Relaxed structures from a DFT study of Rh(CH2CHCH2)3 adsorbed on Rh(211) precovered with 2.2 CH2CHCH2 per nm²

They can include metastable forms and reference structures, such as a clean host or a free molecule. Learned potentials proposed many of the starting structures, and made any amorphous part.

A slab (C21H35Rh121), relaxed in rev-vdW-DF2 with the first 60 atoms held:
177
Lattice="13.4753 0 0 -2.6951 13.2031 0 0 0 25" pbc="T T F"
Rh 6.738 0 6
Rh -0.27 1.32 6
Rh 6.199 2.641 6
Rh -0.808 3.961 6
Rh 5.66 5.281 6
Rh -1.347 6.601 6
Rh 5.121 7.922 6
Rh -1.887 9.242 6
Rh 4.582 10.562 6
Rh -2.426 11.883 6
Rh 2.156 0.44 6.778
Rh 8.624 1.76 6.778
Rh 1.617 3.081 6.778
Rh 8.085 4.401 6.778
Rh 1.078 5.721 6.778
Rh 7.546 7.042 6.778
Rh 0.539 8.362 6.778
Rh 7.007 9.682 6.778
Rh 0 11.002 6.778
Rh 6.468 12.323 6.778
Rh 11.05 0.88 7.556
Rh 4.043 2.2 7.556
Rh 10.511 3.521 7.556
Rh 3.504 4.841 7.556
Rh 9.972 6.161 7.556
Rh 2.965 7.482 7.556
Rh 9.433 8.802 7.556
Rh 2.426 10.122 7.556
Rh 8.894 11.443 7.556
Rh 1.887 12.763 7.556
Rh 0 0 8.334
Rh 6.468 1.32 8.334
Rh -0.539 2.641 8.334
Rh 5.929 3.961 8.334
Rh -1.078 5.281 8.334
Rh 5.39 6.601 8.334
Rh -1.617 7.922 8.334
Rh 4.851 9.242 8.334
Rh -2.156 10.562 8.334
Rh 4.312 11.883 8.334
Rh 8.894 0.44 9.112
Rh 1.887 1.76 9.112
Rh 8.355 3.081 9.112
Rh 1.347 4.401 9.112
Rh 7.816 5.721 9.112
Rh 0.808 7.042 9.112
Rh 7.277 8.362 9.112
Rh 0.27 9.682 9.112
Rh 6.738 11.002 9.112
Rh -0.269 12.323 9.112
Rh 4.312 0.88 9.89
Rh 10.78 2.2 9.89
Rh 3.773 3.521 9.89
Rh 10.241 4.841 9.89
Rh 3.234 6.161 9.89
Rh 9.702 7.482 9.89
Rh 2.695 8.802 9.89
Rh 9.163 10.122 9.89
Rh 2.156 11.443 9.89
Rh 8.624 12.763 9.89
Rh 6.197 2.639 10.644
Rh 12.657 3.966 10.639
Rh 5.646 5.278 10.644
Rh 5.114 7.921 10.648
Rh 4.575 10.563 10.637
Rh 11.042 11.882 10.648
Rh 4.031 13.199 10.643
Rh 13.193 1.313 10.659
Rh 12.115 6.598 10.65
Rh 11.574 9.236 10.651
Rh 2.122 0.447 11.441
Rh 8.615 1.745 11.418
Rh 1.601 3.071 11.426
Rh 8.06 4.398 11.421
Rh 1.058 5.717 11.429
Rh 7.524 7.035 11.412
Rh 0.523 8.353 11.434
Rh 6.971 9.698 11.439
Rh -0.023 10.973 11.428
Rh 6.45 12.326 11.442
Rh 4.038 2.207 12.18
Rh 10.508 3.516 12.17
Rh 3.489 4.847 12.195
Rh 9.956 6.151 12.206
Rh 2.96 7.472 12.196
Rh 9.433 8.812 12.196
Rh 2.409 10.103 12.189
Rh 8.877 11.451 12.198
Rh 1.876 12.761 12.17
Rh 11.038 0.878 12.254
Rh 6.484 1.336 12.992
Rh 12.925 2.639 12.974
Rh 5.915 3.972 13.005
Rh -1.061 5.276 12.997
Rh 5.38 6.593 12.993
Rh 11.83 7.903 12.986
Rh 4.821 9.228 13.007
Rh 11.309 10.574 12.983
Rh 4.277 11.879 12.964
Rh 0.02 0.02 13.06
Rh 8.325 3.082 13.669
Rh 1.337 4.381 13.711
Rh 7.238 8.375 13.66
Rh -0.277 12.296 13.685
Rh 8.857 0.431 13.809
Rh 7.76 5.691 13.826
Rh 0.768 7.018 13.807
Rh 1.871 1.711 13.943
Rh 0.2 9.651 13.886
Rh 6.659 10.994 13.892
Rh 4.39 0.836 14.411
Rh 3.771 3.478 14.446
Rh 10.248 4.878 14.396
Rh 9.134 10.109 14.414
Rh 2.093 11.434 14.4
Rh 3.273 6.11 14.492
Rh 9.593 7.472 14.486
Rh 2.725 8.783 14.482
Rh 8.72 12.81 14.545
Rh 10.701 2.218 14.557
H 4.302 11.296 15.419
Rh -0.3 1.87 15.481
H -1.884 9.303 15.614
C 5.327 11.657 15.622
C 5.483 13.094 15.749
H -0.988 6.884 15.77
C 0.044 7.262 15.785
C -0.858 9.651 15.769
H 7.234 0.441 15.868
C 7.625 5.801 15.94
H 5.237 7.369 15.917
C 0.167 8.702 15.973
C 6.298 10.69 15.981
C 3.685 2.058 16.07
H 6.547 5.732 16.127
H 5.975 9.66 16.147
C 9.635 11.442 16.134
H 10.726 11.37 16.12
C 2.298 1.599 16.191
C 10.907 3.537 16.241
H 10.466 4.597 16.24
C 8.219 7.107 16.227
C 4.189 7.279 16.226
H -0.75 10.633 16.24
H 4.456 1.248 16.329
H -0.591 4.366 16.308
H 7.519 7.95 16.292
H 8.954 0.211 16.448
H 2.198 0.53 16.418
H 8.161 4.946 16.374
H 0.714 6.661 16.413
C 3.472 8.515 16.436
C 9.98 2.497 16.546
H 1.05 9.062 16.501
H 9.125 10.54 16.548
H 8.913 2.726 16.602
C 12.335 3.463 16.602
C 3.71 5.985 16.572
C 9.555 7.352 16.638
H 4.083 9.399 16.643
H 7.139 10.999 16.602
C 9.14 12.703 16.632
H 3.983 2.95 16.662
H 1.491 3.524 16.692
C 1.27 2.45 16.773
H 4.449 5.202 16.768
H 10.182 6.526 16.983
C 12.781 0.526 17.064
H 9.801 8.318 17.088
H 2.631 8.424 17.138
H 8.143 12.727 17.09
H 10.308 1.668 17.177
H 2.79 5.899 17.161
H 0.301 0.107 17.281
H 12.491 3.244 17.671
H 0.96 2.176 17.791
H 12.419 1.124 17.913

A slab (C21H35Rh121), relaxed in rev-vdW-DF2 with the first 60 atoms held:
177
Lattice="13.4753 0 0 -2.6951 13.2031 0 0 0 25" pbc="T T F"
Rh 6.738 0 6
Rh -0.27 1.32 6
Rh 6.199 2.641 6
Rh -0.808 3.961 6
Rh 5.66 5.281 6
Rh -1.347 6.601 6
Rh 5.121 7.922 6
Rh -1.887 9.242 6
Rh 4.582 10.562 6
Rh -2.426 11.883 6
Rh 2.156 0.44 6.778
Rh 8.624 1.76 6.778
Rh 1.617 3.081 6.778
Rh 8.085 4.401 6.778
Rh 1.078 5.721 6.778
Rh 7.546 7.042 6.778
Rh 0.539 8.362 6.778
Rh 7.007 9.682 6.778
Rh 0 11.002 6.778
Rh 6.468 12.323 6.778
Rh 11.05 0.88 7.556
Rh 4.043 2.2 7.556
Rh 10.511 3.521 7.556
Rh 3.504 4.841 7.556
Rh 9.972 6.161 7.556
Rh 2.965 7.482 7.556
Rh 9.433 8.802 7.556
Rh 2.426 10.122 7.556
Rh 8.894 11.443 7.556
Rh 1.887 12.763 7.556
Rh 0 0 8.334
Rh 6.468 1.32 8.334
Rh -0.539 2.641 8.334
Rh 5.929 3.961 8.334
Rh -1.078 5.281 8.334
Rh 5.39 6.601 8.334
Rh -1.617 7.922 8.334
Rh 4.851 9.242 8.334
Rh -2.156 10.562 8.334
Rh 4.312 11.883 8.334
Rh 8.894 0.44 9.112
Rh 1.887 1.76 9.112
Rh 8.355 3.081 9.112
Rh 1.347 4.401 9.112
Rh 7.816 5.721 9.112
Rh 0.808 7.042 9.112
Rh 7.277 8.362 9.112
Rh 0.27 9.682 9.112
Rh 6.738 11.002 9.112
Rh -0.269 12.323 9.112
Rh 4.312 0.88 9.89
Rh 10.78 2.2 9.89
Rh 3.773 3.521 9.89
Rh 10.241 4.841 9.89
Rh 3.234 6.161 9.89
Rh 9.702 7.482 9.89
Rh 2.695 8.802 9.89
Rh 9.163 10.122 9.89
Rh 2.156 11.443 9.89
Rh 8.624 12.763 9.89
Rh 6.201 2.637 10.645
Rh 12.657 3.959 10.646
Rh 5.649 5.276 10.65
Rh 12.12 6.598 10.645
Rh 11.038 11.881 10.641
Rh 13.187 1.317 10.665
Rh 5.109 7.915 10.655
Rh 11.572 9.234 10.655
Rh 4.565 10.558 10.652
Rh 4.031 13.201 10.653
Rh 2.119 0.449 11.43
Rh 8.62 1.744 11.42
Rh 1.601 3.071 11.436
Rh 8.063 4.392 11.421
Rh 1.057 5.717 11.411
Rh 7.525 7.033 11.407
Rh 0.523 8.335 11.434
Rh 6.977 9.692 11.429
Rh -0.029 10.993 11.396
Rh 6.448 12.319 11.439
Rh 11.044 0.888 12.246
Rh 4.037 2.196 12.184
Rh 10.524 3.51 12.195
Rh 3.497 4.846 12.169
Rh 9.962 6.16 12.18
Rh 2.946 7.483 12.218
Rh 9.439 8.794 12.196
Rh 2.42 10.126 12.195
Rh 8.886 11.468 12.193
Rh 1.875 12.754 12.198
Rh 6.499 1.328 12.999
Rh -0.523 2.639 13.035
Rh 5.916 3.969 13.005
Rh 12.396 5.277 12.984
Rh 5.36 6.585 13.022
Rh 11.841 7.915 13.016
Rh 4.817 9.213 13
Rh 11.31 10.555 13.011
Rh 4.285 11.884 12.968
Rh 0.003 0.002 13.061
Rh 8.333 3.068 13.675
Rh 1.344 4.377 13.678
Rh 7.237 8.359 13.657
Rh 0.228 9.677 13.684
Rh -0.297 12.294 13.677
Rh 8.894 0.409 13.817
Rh 7.741 5.707 13.811
Rh 0.753 7.034 13.872
Rh 6.669 10.957 13.87
Rh 1.864 1.702 13.952
Rh 4.398 0.884 14.39
Rh 3.766 3.494 14.428
Rh 10.198 4.85 14.367
Rh 9.128 10.09 14.414
Rh 3.21 6.132 14.474
Rh 9.598 7.434 14.478
Rh 2.656 8.846 14.47
Rh 2.033 11.457 14.521
Rh 8.671 12.702 14.513
Rh 10.724 2.257 14.562
Rh 13.128 1.364 15.441
H 4.415 11.302 15.399
C 5.455 11.568 15.63
H 0.378 4.954 15.804
C 5.731 12.985 15.794
C 0.888 5.922 15.943
C 7.416 5.951 15.89
H -1.029 6.92 15.88
C 0.053 7.07 15.902
H 7.546 0.404 16.018
H 6.356 6.21 16.009
C 6.335 10.507 15.954
H -1.78 12.328 15.961
C 2.387 1.549 16.126
C 3.701 2.203 16.113
H 5.92 9.5 16.06
H 2.447 0.471 16.321
H 7.635 4.966 16.327
C 8.346 7.024 16.266
H 10.992 10.123 16.28
C 9.93 10.405 16.288
C 9.65 11.836 16.336
H 4.562 1.523 16.374
C 9.768 2.793 16.428
H 9.187 3.72 16.412
C 2.279 5.868 16.355
H 0.381 7.984 16.402
C 10.796 12.766 16.434
C 9.729 6.828 16.531
H 7.903 7.987 16.541
C 2.763 9.387 16.512
C 1.805 10.476 16.531
H 6.586 13.196 16.45
H 0.75 10.199 16.647
H 7.216 10.711 16.568
C 2.122 11.857 16.625
C 1.179 2.136 16.707
C 11.164 2.872 16.666
H 3.841 3.127 16.712
H 1.146 3.234 16.701
H 11.636 3.863 16.661
H 10.102 5.802 16.676
H 9.206 1.935 16.798
H 2.586 4.897 16.757
H 3.793 9.66 16.777
H 9.32 9.769 16.948
H 3.133 12.158 16.915
H 2.645 6.699 16.965
H 2.428 8.484 17.032
H 8.781 12.101 16.962
H 1.332 12.525 16.977
H 10.295 7.581 17.087
C 11.954 1.779 17.191
H 11.358 0.895 17.454
H -2.469 13.029 17.487
H 0.983 1.746 17.716
H 12.626 2.058 18.008
